Computed values

At the DFT-PBEsol level, LaYNi2O5 [Pm] shows an isotropic shear modulus μ (Hill approximation) of 61.08 GPa, an isotropic Young's modulus in the Voigt–Reuss–Hill (VRH) scheme of 161.7 GPa, a highest zone-center phonon frequency of the computed cell of 611.4 1/cm, a mixing energy relative to La2Ni2O5 and Y2Ni2O5 in the P42/m structure of 10.66 meV atom⁻¹, a Poisson's ratio ν_H in the Hill approximation of 0.324 and a longitudinal sound velocity v_l (polycrystalline) of 5.996 km s⁻¹.
At the SevenNet-0 (machine-learned potential) level, RuCo3Ni3 [R3m] shows an isotropic shear modulus μ (Hill approximation) of 64.50 GPa, an isotropic Young's modulus in the Voigt–Reuss–Hill (VRH) scheme of 176.9 GPa, a C11 of 355.1 GPa, a C12 of 211.1 GPa, a C13 of 146.5 GPa and a C33 of 346.4 GPa.
At the MACE-MPA-0 (machine-learned potential) level, MgZnSe2 [Cm] shows an isotropic shear modulus μ (Hill approximation) of 20.63 GPa, an isotropic Young's modulus in the Voigt–Reuss–Hill (VRH) scheme of 54.47 GPa, a highest zone-center phonon frequency of the computed cell of 274.7 1/cm, a Poisson's ratio ν_H in the Hill approximation of 0.320, a longitudinal sound velocity v_l (polycrystalline) of 4.394 km s⁻¹ and a v_t (polycrystal) of 2.259 km s⁻¹.
At the MACE-MPA-0 (machine-learned potential) level, K2InTiCl6 [R-3] shows an isotropic shear modulus μ (Hill approximation) of 5.66 GPa, an isotropic Young's modulus in the Voigt–Reuss–Hill (VRH) scheme of 15.38 GPa, a C11 of 32.58 GPa, a C12 of 18.10 GPa, a C13 of 12.17 GPa and a C33 of 20.55 GPa.